Relaxed structures from a DFT study of O on N's site next to a vacancy of B in BN (F-43m)

They can include metastable forms, forms that only their symmetry keeps from distorting, and reference structures, such as a clean host or a free molecule. Many lattices were held, and may come from another functional. Learned potentials proposed many of the starting structures, and made any amorphous part.

A supercell with the defect (107 B, 107 N and 1 O atoms, charge -1, net moment 1 μB), relaxed in HSE06:
215
Lattice="0 10.8294 0 -10.8294 0 0 0 0 10.8294" pbc="T T T"
B -3.611 0 -0.001
B -10.827 3.616 0.002
B -3.61 3.611 -0.001
B -9.022 5.431 0.003
B -1.802 5.418 0.007
B -3.607 7.221 0
B -10.791 7.253 0.036
B -5.419 9.022 0.001
N -9.928 0.887 0.886
N -6.31 0.909 0.902
N -2.707 0.904 0.901
N -8.124 2.704 0.9
N -4.512 2.708 0.902
N -0.903 2.707 0.902
N -9.927 4.512 0.904
N -6.318 4.511 0.901
N -2.71 4.508 0.904
N -8.125 6.322 0.899
N -4.509 6.316 0.902
N -0.916 6.305 0.908
N -6.311 8.122 0.903
N -2.705 8.123 0.902
N -4.509 9.928 0.903
N -0.894 9.927 0.888
N -9.99 8.07 0.984
N -8.027 10.002 0.991
B -7.22 1.804 1.803
B -3.61 1.804 1.804
B -0.001 1.799 1.8
B -9.026 3.612 1.802
B -5.418 3.612 1.802
B -1.805 3.61 1.806
B -7.229 5.426 1.796
B -3.611 5.415 1.805
B -0.002 5.419 1.81
B -9.054 7.245 1.781
B -5.418 7.221 1.799
B -1.801 7.216 1.81
B -10.806 8.989 1.788
B -7.22 9.009 1.802
B -3.607 9.023 1.804
B -9.032 10.807 1.798
B -5.412 10.828 1.806
B -1.798 10.824 1.798
N -8.121 0.906 2.711
N -4.51 0.903 2.708
N -0.901 0.9 2.704
N -9.928 2.703 2.704
N -6.317 2.707 2.707
N -2.708 2.706 2.707
N -8.123 4.511 2.707
N -4.514 4.511 2.707
N -0.906 4.507 2.711
N -9.931 6.3 2.727
N -6.318 6.317 2.706
N -2.711 6.313 2.711
N -8.122 8.122 2.71
N -4.509 8.121 2.709
N -0.923 8.12 2.728
N -9.926 9.924 2.709
N -6.305 9.928 2.718
N -2.705 9.927 2.706
B -9.026 1.804 3.609
B -5.415 1.805 3.609
B -1.804 1.803 3.608
B -7.222 3.612 3.606
B -3.611 3.61 3.609
B -0.001 3.609 3.61
B -9.031 5.414 3.611
B -5.418 5.416 3.607
B -1.806 5.413 3.612
B -7.226 7.222 3.605
B -3.61 7.218 3.611
B -0.003 7.215 3.609
B -9.023 9.022 3.603
B -5.411 9.022 3.613
B -1.807 9.017 3.612
B -10.826 10.821 3.605
B -7.218 10.827 3.611
B -3.608 10.828 3.608
N -9.928 0.903 4.512
N -6.316 0.903 4.513
N -2.707 0.902 4.511
N -8.122 2.707 4.511
N -4.512 2.707 4.512
N -0.903 2.706 4.512
N -9.928 4.507 4.518
N -6.317 4.511 4.51
N -2.708 4.51 4.514
N -8.122 6.316 4.514
N -4.512 6.315 4.512
N -0.905 6.314 4.519
N -9.927 8.122 4.513
N -6.316 8.121 4.514
N -2.711 8.121 4.518
N -8.121 9.928 4.514
N -4.51 9.927 4.514
N -0.903 9.927 4.513
B -9.024 -0.001 5.413
B -7.22 1.805 5.414
B -3.61 1.804 5.414
B 0 1.806 5.413
B -9.025 3.611 5.415
B -5.415 3.61 5.413
B -1.804 3.611 5.416
B -7.22 5.415 5.414
B -3.609 5.414 5.415
B 0.001 5.417 5.419
B -9.024 7.222 5.416
B -5.414 7.218 5.414
B -1.804 7.218 5.417
B -10.828 9.024 5.413
B -7.221 9.024 5.417
B -3.609 9.022 5.415
B -5.416 10.828 5.416
B -1.805 10.828 5.412
N -8.122 0.904 6.316
N -4.513 0.903 6.317
N -0.905 0.906 6.314
N -9.927 2.71 6.316
N -6.317 2.706 6.316
N -2.707 2.708 6.317
N -8.121 4.509 6.314
N -4.511 4.51 6.316
N -0.902 4.513 6.32
N -9.926 6.321 6.322
N -6.313 6.314 6.313
N -2.705 6.316 6.319
N -8.122 8.124 6.32
N -4.507 8.122 6.313
N -0.902 8.123 6.319
N -9.928 9.93 6.314
N -6.318 9.927 6.319
N -2.709 9.928 6.315
B -3.612 -0.001 7.219
B -0.003 0.003 7.211
B -9.025 1.811 7.214
B -5.416 1.803 7.22
B -1.805 1.808 7.218
B -10.827 3.616 7.222
B -7.218 3.611 7.219
B -3.609 3.611 7.22
B -9.017 5.419 7.224
B -5.413 5.414 7.219
B -1.8 5.419 7.224
B -10.823 7.228 7.231
B -7.215 7.218 7.224
B -3.607 7.219 7.22
B -9.025 9.027 7.227
B -5.412 9.018 7.218
B -1.809 9.026 7.215
B -7.226 10.825 7.226
N -9.93 0.914 8.11
N -6.319 0.901 8.122
N -2.71 0.906 8.119
N -8.122 2.707 8.121
N -4.512 2.706 8.121
N -0.903 2.712 8.121
N -9.925 4.515 8.125
N -6.313 4.508 8.119
N -2.704 4.513 8.123
N -8.117 6.308 8.111
N -4.505 6.314 8.119
N -0.897 6.323 8.127
N -9.924 8.143 8.136
N -6.296 8.122 8.102
N -2.705 8.124 8.122
N -8.136 9.928 8.13
N -4.51 9.928 8.12
N -0.912 9.932 8.112
B -9.034 0.008 9.009
B -1.813 0.004 9.021
B -7.224 1.8 9.023
B -3.611 1.806 9.024
B -0.003 1.813 9.021
B -9.022 3.616 9.026
B -5.414 3.609 9.023
B -1.802 3.616 9.027
B -10.816 5.43 9.038
B -7.215 5.42 9.023
B -3.606 5.417 9.025
B -5.415 7.216 9.021
B -1.794 7.228 9.031
B -7.233 8.993 9.048
B -3.611 9.024 9.025
B -0.009 9.033 9.017
B -5.417 10.823 9.027
B -8.991 7.257 9.067
O -10.021 10.028 9.833
N -8.136 0.888 9.926
N -4.511 0.904 9.925
N -0.914 0.914 9.924
N -9.927 2.708 9.926
N -6.319 2.704 9.925
N -2.708 2.71 9.926
N -8.12 4.512 9.926
N -4.507 4.508 9.926
N -0.9 4.515 9.929
N -9.918 6.327 9.937
N -6.297 6.301 9.924
N -2.703 6.321 9.928
N -8.038 8.074 9.868
N -4.51 8.122 9.926
N -0.889 8.142 9.93
N -6.311 9.926 9.926
N -2.71 9.93 9.925
B -0.016 0.007 10.819
B -9.026 1.8 10.827
B -5.413 1.806 10.827
B -1.81 1.811 10.828
B -7.222 3.612 10.827
B -5.413 5.414 10.823
B -7.24 7.245 10.804
B -1.798 9.027 10.828
B -7.22 10.811 10.821
